First-principles data

substrate-free HfO2 film with a thickness of 6 cation layers, cut parallel to the (001) plane of the polar Pca21 crystal, polar axis [001], coverage of 4 H2O per 26 Å² on each face, with 1 H⁺ per 26 Å² shifted from the positive face to the negative face
functional: LDA on r²SCAN+rVV10 geometries
remark: not checked against measurements; some molecules are loosely bound and turn easily; sensitive to the arrangement of H
vacuum level at the polarization's positive face minus that at its negative face: -0.08 eV